According to PET-OMat-S (machine-learned potential), Ti8Ru3Ag (#123) has a single-crystal elastic constant C44 of 69.84 GPa, a Poisson's ratio (Voigt–Reuss–Hill average) of 0.291, a longitudinal sound speed in the polycrystalline material of 5.767 km s⁻¹, a speed of sound (shear waves, polycrystal) of 3.133 km s⁻¹ and an elastic Debye temperature θD of 413.9 K.
At the PET-OMat-S (machine-learned potential) level, NaInMoF6 (#149) (fixed NaInTiF6 cell) shows a single-crystal elastic constant C44 of 10.97 GPa, a Poisson's ratio (Voigt–Reuss–Hill average) of 0.340, a longitudinal sound speed in the polycrystalline material of 3.308 km s⁻¹, a speed of sound (shear waves, polycrystal) of 1.630 km s⁻¹ and an elastic Debye temperature θD of 207.6 K.
At the MACE-MPA-0 (machine-learned potential) level, Mg5Pd4Fe (#123) (remark: doubtful: it relaxed to a cell whose proportions differ from the given one's by over 8%) shows a single-crystal elastic constant C44 of 58.73 GPa, a Poisson's ratio (Voigt–Reuss–Hill average) of 0.335, a longitudinal sound speed in the polycrystalline material of 4.399 km s⁻¹, a speed of sound (shear waves, polycrystal) of 2.193 km s⁻¹ and an elastic Debye temperature θD of 291.4 K.
According to PET-OMat-S (machine-learned potential), Ti4Ni5Ga (#123) has a single-crystal elastic constant C44 of 48.67 GPa, a Poisson's ratio (Voigt–Reuss–Hill average) of 0.398, a longitudinal sound speed in the polycrystalline material of 5.355 km s⁻¹, a speed of sound (shear waves, polycrystal) of 2.205 km s⁻¹ and an elastic Debye temperature θD of 313.1 K.
According to DFT-PBEsol, LiIBr2 (#194) has a single-crystal elastic constant C44 of -2.63 GPa.
At the MACE-MPA-0+D3(BJ) (machine-learned potential) level, Zn4AlGaO7 (#194) shows a single-crystal elastic constant C44 of 48.66 GPa, a Poisson's ratio (Voigt–Reuss–Hill average) of 0.367, a longitudinal sound speed in the polycrystalline material of 6.479 km s⁻¹, a speed of sound (shear waves, polycrystal) of 2.970 km s⁻¹ and an elastic Debye temperature θD of 444.7 K.
At the MACE-MPA-0 (machine-learned potential) level, Cd4Sn2SeTe5 (#156) shows a single-crystal elastic constant C44 of 18.08 GPa, a Poisson's ratio (Voigt–Reuss–Hill average) of 0.329, a longitudinal sound speed in the polycrystalline material of 3.163 km s⁻¹, a speed of sound (shear waves, polycrystal) of 1.598 km s⁻¹ and an elastic Debye temperature θD of 173.1 K.
According to EAM (force field), Pt5Al (P4/mmm) has a single-crystal elastic constant C44 of 67.46 GPa, a Poisson's ratio (Voigt–Reuss–Hill average) of 0.384, a longitudinal sound speed in the polycrystalline material of 4.087 km s⁻¹, a speed of sound (shear waves, polycrystal) of 1.771 km s⁻¹ and an elastic Debye temperature θD of 240.9 K.
At the MACE-MPA-0 (machine-learned potential) level, Zr2CoNiSb2 (#115) shows a single-crystal elastic constant C44 of 81.70 GPa, a Poisson's ratio (Voigt–Reuss–Hill average) of 0.271, a longitudinal sound speed in the polycrystalline material of 5.959 km s⁻¹, a speed of sound (shear waves, polycrystal) of 3.339 km s⁻¹ and an elastic Debye temperature θD of 416.4 K.
At the PET-OMat-S+D3(BJ) (machine-learned potential) level, HgCd4S5 (#82) shows a single-crystal elastic constant C44 of 24.61 GPa, a Poisson's ratio (Voigt–Reuss–Hill average) of 0.370, a longitudinal sound speed in the polycrystalline material of 3.870 km s⁻¹, a speed of sound (shear waves, polycrystal) of 1.758 km s⁻¹ and an elastic Debye temperature θD of 200.8 K.
At the MACE-MPA-0 (machine-learned potential) level, La4O3 (#139) shows a single-crystal elastic constant C44 of 48.17 GPa, a Poisson's ratio (Voigt–Reuss–Hill average) of 0.305, a longitudinal sound speed in the polycrystalline material of 4.838 km s⁻¹, a speed of sound (shear waves, polycrystal) of 2.561 km s⁻¹ and an elastic Debye temperature θD of 318.4 K.
According to rigid-ion Morse (force field), distrontium silicate (#139) has a single-crystal elastic constant C44 of 51.53 GPa, a Poisson's ratio (Voigt–Reuss–Hill average) of 0.320, a longitudinal sound speed in the polycrystalline material of 6.345 km s⁻¹, a speed of sound (shear waves, polycrystal) of 3.267 km s⁻¹ and an elastic Debye temperature θD of 469.5 K.
According to DFT-PBEsol, Ta2MnFeIr2Al2 (P-4m2) has a single-crystal elastic constant C44 of 127.9 GPa, a Poisson's ratio (Voigt–Reuss–Hill average) of 0.307, a longitudinal sound speed in the polycrystalline material of 5.377 km s⁻¹, a speed of sound (shear waves, polycrystal) of 2.835 km s⁻¹ and an elastic Debye temperature θD of 392.5 K.
According to DFT-PBEsol, NaBaCdSb (#129) has a single-crystal elastic constant C44 of 8.00 GPa, a Poisson's ratio (Voigt–Reuss–Hill average) of 0.371, a longitudinal sound speed in the polycrystalline material of 2.545 km s⁻¹, a speed of sound (shear waves, polycrystal) of 1.152 km s⁻¹ and an elastic Debye temperature θD of 122.7 K.
At the SevenNet-l3i5+D3(BJ) (machine-learned potential) level, Sr2SiPtO6 (I4/m) shows a single-crystal elastic constant C44 of 30.32 GPa, a Poisson's ratio (Voigt–Reuss–Hill average) of 0.374, a longitudinal sound speed in the polycrystalline material of 5.864 km s⁻¹, a speed of sound (shear waves, polycrystal) of 2.630 km s⁻¹ and an elastic Debye temperature θD of 393.9 K.
According to Stillinger-Weber (force field), CdHg7S5Se3 (P3m1) has a single-crystal elastic constant C44 of 21.05 GPa, a Poisson's ratio (Voigt–Reuss–Hill average) of 0.328, a longitudinal sound speed in the polycrystalline material of 3.486 km s⁻¹, a speed of sound (shear waves, polycrystal) of 1.763 km s⁻¹ and an elastic Debye temperature θD of 198.2 K.